Computed values

r²SCAN+rVV10 gives As(NMe2)3 adsorbed on α-cristobalite SiO2(101) with 4.9 single silanols per nm² (coverage 0.61 per nm², intact) a deformation energy of the surface of 0.28 eV, a deformation energy of the adsorbate of 0.09 eV, an interaction energy of the deformed adsorbate and surface of -1.36 eV and a nonlocal dispersion term of the adsorption energy of -0.45 eV. ωB97M-V//r²SCAN+rVV10 gives the etch step *HfF4 + HCl(g) → *HfF4-Cl + H (on 1 O) (HCl splitting its H-Cl bond) on amorphous HfO$_2$ with 6.7 F/nm² (at a site where one Hf atom starts bonded to O at 1.96, O at 2.03, O at 2.03, F at 2.16, F at 2.18, F at 2.25, F at 2.43 Å, 1.19 nm² cell) (remark: not checked against measurements; one patch of a glass that a learned potential made; one site of one small amorphous model; the surface is metastable, as it has a lower form) an adsorption energy before reaction (negative if bound) of -0.56 eV. r²SCAN gives an O atom (bonded to 1 In and 3 Ga; 3.17 Å from the defect) at an O vacancy (charge +2; the missing O was bonded to 1 In and 2 Ga; nearest metals Ga at 2.1 Å, In at 2.2 Å, Ga at 2.4 Å, Zn at 3.0 Å and Ga at 3.0 Å) in InGaZnO$_4$ quenched into the amorphous state at 270 K ps⁻¹ (remark: not checked against measurements; a learned potential made the glass; includes a lasting rearrangement of the glass; without the cell's charged background, about 0.2 eV higher per unit of positive charge; with the core hole its sign may differ) an initial-state O 1s binding-energy shift (relative to its element's mean in the defect-free film) of 0.58 eV and an initial-state O 1s binding-energy shift (relative to the same atom without the defect) of 0.09 eV. harmonic transition-state theory on r²SCAN+rVV10//rev-vdW-DF2 gives the splitting of an adsorbed H$_2$ molecule into 2 H adatoms on Cl-precovered Mo(110), Cl coverage 8.9 nm⁻² (1.12 nm² cell) (remark: the same calculation in rev-vdW-DF2 missed its lab check on clean surfaces' barriers; the layer rearranges into a higher form than its reference, and a lower one may exist) a log10 of the backward rate constant in s⁻¹ (300 °C, per site at unit coverages) of 4.5. PBEsol (partly with r²SCAN force constants) + T-matrix and Boltzmann transport gives a Ta$_{\mathrm{Al}}$ center in α-Al$_2$O$_3$ (charge +2, no free-carrier scattering, 1e20 defects/cm³) (remark: the same calculation in r2SCAN missed its lab check on dopants that give free carriers; the defect's scattering is probably a little low; may not be converged in the phonon mesh) a lattice thermal conductivity at 300 K (perpendicular to c) of 23.8 W/(m K) and a lattice thermal conductivity at 300 K (along c) of 23.9 W/(m K). PBE0-D3(BJ)/SMD//B3LYP-D4 gives the Si-N cleavage reaction in the SiN_x wet etch by aqueous H$_3$PO$_4$ (model cluster SiF$_3$-NHSiH$_3$) (3 further explicit waters, etchant at 1 mol/L, associative path) (remark: this method missed its lab check) a Gibbs energy of the third intermediate relative to the separated reactants (adduct, 25 °C) of -30.2 kJ/mol, a Gibbs energy of the fourth transition state relative to the separated reactants (Si-N breaks and 3 H transfers, 25 °C) of 11.8 kJ/mol and a Gibbs energy of the product complex relative to the separated reactants (25 °C) of -43.9 kJ/mol. RPBE//r²SCAN+rVV10 predicts that the reaction SiH2(g) + H* → SiH3* (insertion in a surface bond) at a surface Si atom on Si(001)-(2×1):H (2.36 nm² cell) (remark: not checked against measurements; a structure isn't fully relaxed) has a reaction energy (from the separated reactants to the product) of -2.47 eV. ωB97M-V with measured sublimation enthalpies predicts that the reaction Ru(EtCp)2(g) + 5/2 (CH3)3CNH2(g) → Ru(s) + 43/4 C2H4(g) + 5/2 HCN(g) (remark: this method missed its lab check) has a reaction enthalpy at 298 K of 11.53 eV.